compound, symmetry, case, method, remark, mh* (harmonic average over directions) [m_0]
W2S3Te, Pmc21, "sheet, 2 layers", r²SCAN+D3(BJ), -, 1.682
ZnCd₃Se₄ (zinc cadmium selenide), I-42m, "atomically thin sheet, 3 layers", LDA, -, 0.389
LiSbO3, R-3, -, PBE+D3(BJ), doubtful, 3.611
Ag₁₀P₂S₈I₃Cl, Cm, -, PBE, doubtful, 1.637
In3Al2P4As, R3m, -, PBEsol+D3(BJ), -, 0.220
BN, Fmm2, "atomically thin sheet, 3 layers", rev-vdW-DF2, -, 0.695
Na3LiO2, Pn-3m, -, LDA, doubtful, 3.954
MoSSe, P6₃mc, "atomically thin sheet, 2 layers", optB88-vdW, -, 1.173